- SrNb2O6 (strontium niobium oxide) [C2/m], 600 K: r²SCAN median mean free path Λ of thermal energy carriers 8.9 nm, median vg of heat-carrying phonons 2.9 km s⁻¹, τ_median of heat-conducting phonons 3.2 ps
- Cu3 S3 Ta1 Te1 [R3m], 600 K: r²SCAN lattice thermal conductivity 2.0 W/m·K, κL (isotopically pure) 2.0 W/m·K, lattice thermal conductivity at a crystallite size of 100 nm 1.4 W/m·K, thermal diffusivity due to phonons 1.1 mm²/s, constant-volume volumetric heat capacity ρc_v 1.84 MJ/(m³ K), mode-heat-capacity-weighted average anharmonic linewidth as a percentage of frequency 5.8
- Sc3PtAl3Ge2 (scandium platinum aluminum germanide) [P-62m]: PBEsol with spin–orbit coupling highest phonon energy ħω_max 47 meV
- CuMg14AlO16 (copper magnesium aluminum oxide) [Pmmm]: r²SCAN root-mean-square displacement of Cu along one axis at 298 K 0.097 Å, root-mean-square displacement of Mg along one axis at 298 K 0.065 Å, root-mean-square displacement of Al along one axis at 298 K 0.078 Å, root-mean-square displacement of O along one axis at 298 K 0.065 Å